First-principles data

hydroxylated (0001) surface of α-Al2O3 at a bridging OH coverage of 15.3 nm⁻², band of the O-H stretch of weakly hydrogen-bonded OH bonded to two Al (2 modes per cell) at the reacting site after the step O-H* + HfCl4 → O-HfCl3* + HCl, 1.4 nm² supercell
functional: DFT (PBEsol)
remark: the product may have lower forms
average length of the stretching bonds: 0.978 Å

WF6(ads) → WF5(ads) + F(ads) on tetragonal WSi2(112) (Si termination, Si precoverage 14.5 nm⁻²), 1.24 nm² surface supercell
functional: r2SCAN+rVV10//rev-vdW-DF2
remark: the same calculation in rev-vdW-DF2 missed its lab check on clean surfaces' barriers; the search may have missed a lower arrangement of the layer; the saddle is mainly another motion than the bond's breaking; it binds differently on the clean surface; the clean surface's value is doubtful; the top lies below the separated reactants or products
coverage-induced shift of the transition-state energy from its clean-surface value, both relative to the gas phase: 0.81 eV

aqueous reaction of H2O2 with GeH2(GeH3)-GeH3 (a model cluster for germanium) that oxidizes the Ge–Ge bond, single-step oxidation mechanism, +1 explicit H2O, 1 M etchant
functional: PBE0-D3(BJ)/SMD//B3LYP-D4
remark: this method missed its lab check; another saddle is lower in this method; ωB97M-V's barriers for Ge and SiGe are far above those from measured etch rates
maximum Gibbs energy rise from the reactants or any minimum to a later transition state at 25 °C: 176.0 kJ mol⁻¹
log10 k (Eyring, per bond, k in s⁻¹, 25 °C, 1 M etchant): -18.0

bond cleavage in adsorbed Al(CH2CHCH2)(N(CH3)2) yielding the adsorbates Al(CH2CHCH2) and N(CH3)2 on aluminum-terminated Ni2Al3(10-11)
functional: rev-vdW-DF2
Al-N bond length in the transition state (breaking bond): 2.92 Å
rigid-slab imaginary frequency at the first-order saddle point, given as a positive number: 154 1/cm
zero-point energy correction to the forward activation energy: -0.05 eV

O diffusion along the coherent interface of Cu(111) with two sheets of h-BN, lattices matched 1:1 by surface cells, in-plane rotation 0°, BN lattice strained to fit by 0.7% and 0.7%
functional: RPBE+D4
remark: the same calculation in r2SCAN missed its lab check; an idealized interface
energy barrier for interstitial oxygen migration parallel to [-101]: 0.65 eV
energy barrier for interstitial oxygen migration parallel to [1-21]: 0.65 eV

amorphous indium gallium zinc oxide with an atomic ratio of In:Ga:Zn = 5:1:6, O atom (neighbours Zn at 1.99 Å (which has 4 O), Zn at 2.00 Å (5 O), Zn at 2.02 Å (5 O), In at 2.09 Å (2 O); 3.21 Å from the defect) at an O vacancy holding one H (charge 0; as H on metal; the missing O was bonded to 2 In and 2 Zn; nearest metals In at 1.6 Å, In at 2.1 Å, Zn at 2.3 Å, Zn at 3.1 Å and Zn at 3.5 Å)
functional: HSE06 on r2SCAN geometries
remark: a learned potential made the glass; it may ionize in a larger cell; this form is never the stable one in HSE06
s-projected atomic spin population (PAW sphere): 0.006 electrons
p contribution to the atom's net spin in its projector augmented-wave (PAW) sphere: 0.060 electrons

amorphous In-Zn-O with In:Zn = 2:1, O atom (bonded to 3 In and 1 Zn; 3.24 Å from the defect) at an O vacancy holding one H (charge +1; as H on metal; the missing O was bonded to 4 In; nearest metals In at 2.1 Å, In at 2.2 Å, In at 2.4 Å, In at 2.8 Å and Zn at 3.7 Å)
functional: r2SCAN meta-GGA
remark: not checked against measurements; a learned potential made the glass; the structure isn't a minimum in HSE06; without the cell's charged background, about 0.2 eV higher per unit of positive charge; with the core hole its sign may differ
initial-state O 1s binding energy relative to the average for oxygen in the defect-free film: -0.30 eV
O 1s binding energy shift without final-state effects, relative to the same atom in the absence of the defect: 0.08 eV

bare (0001) face of beta-Si3N4, surface Si atom (bonded to H and 3 N; 0.2 Å below the adsorbate-free surface's top heavy atom) beside reacted SiH3(NMe2) (split into C2H8NSi (on N and Si) and H (on Si)), adsorption density 0.67 nm⁻²
functional: HSE06 ΔSCF on r2SCAN+rVV10 geometries
remark: its lab check passed, but had no case like this; the surface is metastable, as it has a lower form; other products may be lower
Si 2p3/2 BE (vs. E_vac of the adsorbate-free surface, one-point calibration to experiment): 107.22 eV
XPS chemical shift of Si 2p3/2 from the substrate component: 0.41 eV